Calculated properties

Formula, Space group, System, Method, Remark, Result, expt.
orthorhombic YbCuPbSe3, Cmcm, "V_Pb^0 center, 36-atom cell, from the pure elements", r²SCAN, -, formation energy 2.09 eV, -
hexagonal Y3CuSiSe7, P6_3, "V_Y^0 center, 24-atom cell, from the pure elements", PET-OMat-S+D3(BJ) (machine-learned potential), -, formation energy 7.21 eV, -
ZnO, I4/m, "(110) surface, 11.6 Å film", WC, -, electron affinity 4.41 eV, ZnO (P63mc): electron affinity 4.5 eV
InAl2P3, Cc, -, HSE, -, shear modulus (Hill average) 45.72 GPa; Young's modulus (Hill average) 116.0 GPa; Poisson's ratio (Hill average) 0.269; Vickers hardness (empirical estimate) 6.903 GPa; longitudinal speed of sound in a polycrystal 6.624 km/s; transverse speed of sound in a polycrystal 3.726 km/s, -
Mg2CdHgSe4, Cm, -, GGA-PBEsol, doubtful, static dielectric constant 10.9, -
mcbirneyite (copper(II) orthovanadate), -, "P_O center (site 2 of 4), 1 in 16", r²SCAN, -, density of states within about 0.4 eV of the Fermi level 0.191 states/eV per atom; spin polarisation near the Fermi level -42.97 %; net spin moment of the cell 2.997 μB; largest spin moment on one atom 0.671 μB, -
cubic ZrIrCo4, F-43m, "Co_Ir^0 center, 24-atom cell, from the pure elements", TM, -, formation energy 0.83 eV, -
HfCuSiAs, P4/nmm, "(100) surface, 7.2 Å film", rMS-RPBEl, -, work function 4.45 eV, -
Ir2CoGe4, -, "(110) slab, about 10 Å thick (on the ordered crystal's own axes), with Si for the outermost Ge", optB88-vdW, -, work function 5.02 eV, -
cubic Fe13Ge3, Pm-3m, "Li_Ge center, 1 in 6", PBEsol+DMFT, -, largest lasting moment of a d shell in the paramagnet 2.283 μB; largest instantaneous moment of a d shell 2.560 μB, -
tetragonal Ti2RuSi2, P4/mbm, -, GGA-PBEsol, -, bulk modulus 186 GPa, -
triclinic ordered HfPtZn0.5Cd0.5, P-1, -, GGA-PBEsol, -, density of states within about 0.4 eV of the Fermi level 0.412 states/eV per atom; energy of mixing from HfPtZn and HfPtCd in the Cmcm structure 8.322 meV/atom, -
tetragonal ordered Bi3O4I0.5Cl0.5, I4/mmm, -, MACE-MPA-0 (machine-learned potential), -, volume 19.2 Å³/atom, -
tetragonal Ta2MoSi2, P4/mbm, -, HSE, -, density of states within about 0.4 eV of the Fermi level 0.442 states/eV per atom, -
Y4SiPTe2, P2/m, "As substituting for Si, 1 in 4", DFT-LDA, -, density of states within about 0.4 eV of the Fermi level 0.313 states/eV per atom, -
monoclinic K2IrCl2Br4, C2/m, -, r²SCAN, -, volume 29.0 Å³/atom, -